Computed values

Task: estimate the DD-RSH-CAM result for a Ti-for-Ge substitution (Ti_Ge) in cristobalite-like germanium(IV) selenide (I-42d).
Answer: closest titanium–selenium distance, charge state 0 2.38 Å, Ti displacement from the ideal lattice site, charge state 0 0.02 Å, closest titanium–selenium distance, charge state -1 2.46 Å, Ti displacement from the ideal lattice site, charge state -1 0.01 Å, closest titanium–selenium distance, charge state -2 2.44 Å and Ti displacement from the ideal lattice site, charge state -2 0.39 Å

Task: estimate the r²SCAN + Landauer transport result for an interstitial O atom at the asymmetric 53° (12 -10 -2 3)/(-4 -6 10 13) GB in hcp Ru (site no. 153 of 161 in order of increasing energy from a machine-learning potential, 0.77 solutes per nm²) (remark: this method missed its lab check on pure metals' clean boundaries).
Answer: solute contribution to the specific grain boundary resistance 0.054 fΩ m², area-specific resistance 0.841 fΩ m², mean electron reflection probability, (12 -10 -2 3)-grain side 53.7 %, mean electron reflection probability, (-4 -6 10 13)-grain side 60.6 % and conductance per area from the Landauer formula 0.6794 ×10¹⁵ S/m²

Task: estimate the r²SCAN on r²SCAN+rVV10 geometries result for the reaction B-O + H2O → B-OH + H-O of one molecule with one B-O bond in BPSG with an atomic ratio B:P:Si = 3:2:14 (modeled as Si28B6P4O75) (one typical site, d(B–O) = 1.35 Å, ∠B–O–Si = 142°, attacked B coordination 3 O, leaving O coordination 1 B + 1 Si) (remark: barely checked against measurements; the glass is a bond-switching model; probably about 0.2 eV too low, to judge by coupled cluster on molecules).
Answer: saddle-point energy (isolated molecule + pristine glass taken as zero) 0.91 eV and barrier height from the molecule's lowest-energy configuration adjacent to the bond 1.28 eV

Task: estimate the DFT (PBEsol) result for diffusion of the Ni self-interstitial along the Σ3 (111)[1-10] symmetric tilt grain boundary in fluorite NiSi2 (remark: not checked against measurements; a path might leave an antisite behind).
Answer: lowest-direction migration energy relative to bulk -0.92 eV and migration barrier in the easiest direction minus the bulk's, plus the segregation energy -2.35 eV

Task: estimate the r²SCAN+rVV10 result for a surface N atom (bonded to 2 H and Si, and to Zr of the adsorbate; 0.1 Å above the adsorbate-free surface's top heavy atom; one of 2 alike) beside intact adsorbed ZrCl4 on Si(100)-(2×1), with one NH2 and one H on each dimer, and every NH2 on the same side of the row (coverage 0.85 per nm²).
Answer: N–H bond length 1.02 Å, N–Si bond length 1.80 Å and length of the N-Zr bond to the adsorbed species 2.44 Å

Q: What does HSE06 hybrid DFT give for an Al monovacancy (V_Al) in θ-aluminum(III) oxide (C2/m) (charge 0, spin 3/2, on the Al site with 4 O at a mean 1.77 Å, about C2 symmetry, nucleus: Al with 6 O at 1.86 to 2.03 Å, 4.35 Å from the atom with the most spin, mean of 2 alike) (remark: the ground state is unsure; the isotropic part lacks core polarization)?
A: The principal ²⁷Al hyperfine coupling of smallest magnitude is -3.04 MHz, the principal ²⁷Al hyperfine coupling of second-largest magnitude is -3.77 MHz and the largest-magnitude principal value of the ²⁷Al hyperfine tensor is -4.04 MHz.

Task: estimate the ωB97M-V//ωB97X-D3(BJ) result for the unimolecular decomposition YFCl2⁻ → Cl⁻ + YFCl in vacuum (remark: not checked against measurements).
Answer: dissociation energy (T = 0 K) 3.01 eV

Task: estimate the B2GP-PLYP-D3(BJ)//ωB97X-D3(BJ) result for the gas-phase dissociative ionization e⁻ + Ir(MeCp)(chd) → Ir(chd)⁺ + MeCp + 2 e⁻ (chd: 1,3-cyclohexadiene) (remark: not checked against measurements).
Answer: thermochemical reaction threshold ΔE(0 K) 11.70 eV

Task: estimate the DD-PBE0 on HSE06 geometries result for a Fe-for-Hf substitution (Fe_Hf) in ordered Hf0.5Zr0.5O2 (Pc) (polar orthorhombic phase, Hf and Zr in alternate (001) planes, charge -1, spin 5/2, about C1 symmetry, nucleus: O with 1 Fe at 2.01 Å and 2 Zr at 2.02 to 2.15 Å, 2.01 Å from the atom with the most spin).
Answer: a_iso(¹⁷O) -12.1 MHz, anisotropic part b of the ¹⁷O hyperfine interaction (A∥ = a_iso + 2b) -3.24 MHz, ¹⁷O quadrupole coupling constant -2.16 MHz and Voronoi spin population of the atom 0.131 electrons

Q: What does LDA on r²SCAN+rVV10 geometries give for an O vacancy at the 180° domain wall on (010) in polar orthorhombic (Pca2₁) HfO2 (locally Pbca, tetragonal mode reversed, no shift of the polar layers, q = +2, 4-coordinate O site, defect at (0.25, 0.25, 0.25) in the nonpolar parent cell, 53 Å² of wall per defect) (remark: not checked against measurements; uncorrected for its images' field, which can attract the wall)?
A: The domain-wall binding energy of the defect (positive = bound) is -0.005 eV and the energy difference between the two domains (absolute value) is 0.001 eV.

Task: estimate the RPBE//rev-vdW-DF2 result for cyclo-CH(SiH2)CHCHCHCH adsorbed on the Ni/Si-terminated NiSi(111) surface (remark: the same calculation in rev-vdW-DF2 missed its lab check).
Answer: formation energy relative to SiH4(g), CH4(g) and H2(g) 6.03 eV

Task: estimate the ωB97M-V/SMD//B3LYP-D4 result for aqueous Ge–H oxidation of Ge, modeled by the cluster GeH(GeH3)2-H, with ClO⁻ as the oxidizing agent (etchant conc. 1 M, single-step oxidation, 3 added explicit H₂O) (remark: this method missed its lab check).
Answer: Gibbs free energy of association of the separated reactants into the reactant complex at 25 °C 30.7 kJ/mol, Gibbs energy of the transition state relative to the separated reactants (Ge-O forms, H-O forms, Ge-H breaks and O-Cl breaks, 25 °C) 128.7 kJ/mol and ΔG of the product complex vs. separated reactants (25 °C) -314.3 kJ/mol

Q: What does HSE06 on r²SCAN geometries give for an O atom (neighbours Ga at 1.82 Å (which has 4 O), Ga at 1.83 Å (4 O); H at 2.03 Å; 2.03 Å from the defect) with the most spin in its sphere at interstitial H (charge 0; as H on metal; nearest metals Ga at 1.8 Å, Ga at 2.2 Å, Ga at 2.6 Å, Ga at 2.8 Å and Ga at 3.4 Å) in amorphous Ga2O3 (remark: a learned potential made the glass; this form is never the stable one in HSE06)?
A: The contact hyperfine parameter for O-17 is -26.0 MHz, the ¹⁷O hyperfine tensor eigenvalue closest to zero is 39.0 MHz, the principal value of A(¹⁷O) with the second-largest magnitude is 40.0 MHz and the ¹⁷O HFC tensor principal value of greatest magnitude is -156 MHz.

Q: What does r2SCAN meta-GGA give for a Si dangling bond (backed by three Si) near the interface of Si2N2O on Si(001) (1.0 Å into the Si from interface 2) (remark: one site in one model; shallow levels aren't counted)?
A: The charge state of lowest formation energy with E_F at the silicon valence band edge is 0.00 e and the stable charge state at the Si CBM is -1 e.

Task: estimate the ωB97M-V/SMD//B3LYP-D4 result for the second transition state in the aqueous cleavage of the Si-C bond of SiF3-CH(SiH3)2 (a cluster model of SiC or SiCO) by HF (3 further explicit waters, etchant at 1 mol/L, associative path; at this point: Si-O forms, Si-C breaks and 2 H transfers).
Answer: Si(central)–C(leaving) Wiberg index 0.49, intrinsic atomic orbital (IAO) charge on the Si center 2.02 e and partial charge on the leaving carbon from intrinsic atomic orbital analysis -1.26 e

Q: What does optB86b-vdW give for a bilayer of α-In2Se3-type In2S3 (fourfold side down) in AbBcA BcCaB stacking (sites lettered from the bottom, anions in capitals) (remark: not checked against measurements; rough, as the gap is nearly or fully closed; a layer's own planes slip at some shifts, so it may keep its form only by symmetry)?
A: The electrostatic potential difference (vacuum above minus vacuum below) is -2601.9 mV, the rigid-layer shear mode frequency is 16.2 cm^-1 and the wavenumber of the rigid-layer breathing mode is 24.9 cm^-1.